First-principles data

| compound | system | method | remark | electronic contribution to the reaction energy [eV] | reaction free energy ΔG(T = 200 °C, pi = 1 bar for each gas) [eV] | reaction free energy ΔG(T = 300 °C, pi = 1 bar for each gas) [eV] | reaction free energy ΔG(T = 400 °C, pi = 1 bar for each gas) [eV] |
|---|---|---|---|---|---|---|---|
| reaction Ru(CH2CHCHCH2)(PhEt)(g) + 8 H2(g) → Ru(s) + 4 C2H4(g) + 4 CH4(g) | PhEt: ethylbenzene | r²SCAN+rVV10//rev-vdW-DF2 | this method missed its lab check, putting depositions too far uphill | -4.14 | -3.44 | -3.50 | -3.54 |
| reaction Mo((CH3)3CN)2(N(CH3)2)2(g) + 2 BH3(g) → Mo(s) + 2 BH2N(CH3)2(g) + 3 C2H4(g) + 2 HCN(g) + 3 H2(g) | - | optB88-vdW//rev-vdW-DF2 | this method missed its lab check, putting depositions too far uphill | 3.42 | -2.13 | -3.13 | -4.13 |
| the reaction Ti(N(CH3)2)4(g) + 3 SiH3Cl(g) → TiSi2(s) + SiHCl3(g) + 4 CH3NCH2(g) + 6 H2(g) | - | r²SCAN+rVV10//rev-vdW-DF2 | this method missed its lab check, putting depositions too far uphill | 5.08 | 0.10 | -0.77 | -1.65 |
| reaction AlI3(g) + 1/4 [CuCl]4(g) → Cu(s) + AlClI2(g) + 1/2 I2(g) | - | r²SCAN+rVV10//rev-vdW-DF2 | this method missed its lab check, putting depositions too far uphill | -0.26 | -0.38 | -0.41 | -0.43 |
| reaction Ir(C2H4)2Cp(g) + 41/4 O2(g) → Ir(s) + 9 CO2(g) + 4 H2(g) + 5/2 H2O(g) | - | RPBE//rev-vdW-DF2 | this method missed its lab check, putting depositions too far uphill | -41.91 | -44.52 | -44.98 | -45.46 |
| the reaction NbH3Cp2(g) + 2 SiCl4(g) + 23/6 H2(g) → NbSi2(s) + CpH(g) + 5/3 CH3CCH(g) + 8 HCl(g) | - | r²SCAN+rVV10//rev-vdW-DF2 | this method missed its lab check, putting depositions too far uphill | 8.18 | 5.01 | 4.33 | 3.67 |
| reaction Rh(acac)(cod)(g) + 53/2 N2O(g) → Rh(s) + 13 CO2(g) + 7 H2(g) + 53/2 N2(g) + 5/2 H2O(g) | acac: acetylacetonate, cod: 1,5-cyclooctadiene | r²SCAN+rVV10//rev-vdW-DF2 | this method missed its lab check, putting depositions too far uphill | -61.72 | -78.97 | -82.03 | -85.16 |
| the reaction RhCp(CO)2(g) + 2 Al(C2H5)3(g) → RhAl(s) + AlCp(g) + 6 C2H4(g) + 2 CO(g) + 3 H2(g) | - | rev-vdW-DF2 | this method missed its lab check, putting depositions too far uphill | 5.24 | -1.29 | -2.45 | -3.60 |
| the reaction Co(CO)3(NO)(g) + 9/2 SiH2I2(g) → CoSi2(s) + 5/2 SiI2(g) + 3 CO(g) + NH3(g) + H2O(g) + 4 HI(g) | - | optB88-vdW//rev-vdW-DF2 | this method missed its lab check, putting depositions too far uphill | 4.03 | 0.15 | -0.65 | -1.44 |
| reaction 3/2 TiSi2(s) + Si2Cl6(g) → 5 Si(s) + 3/2 TiCl4(g) | - | optB88-vdW//rev-vdW-DF2 | this method missed its lab check, putting depositions too far uphill | -1.12 | -1.50 | -1.57 | -1.64 |
| reaction Ni(dmap)2(g) + 2 SiH4(g) → NiSi2(s) + 2 CH3CHCHN(CH3)CH3(g) + 3 H2(g) + 2 H2O(g) | dmap: 1-dimethylamino-2-propoxide | optB88-vdW//rev-vdW-DF2 | this method missed its lab check, putting depositions too far uphill | -0.75 | -3.92 | -4.56 | -5.19 |
| the reaction 7/12 NbSi2(s) + SiH3N(CH3)2(g) → 1/4 Si3N4(s) + 7/12 NbC(s) + 17/12 SiC(s) + 9/2 H2(g) | - | optB88-vdW//rev-vdW-DF2 | not checked against measurements | -1.89 | -4.18 | -4.51 | -4.85 |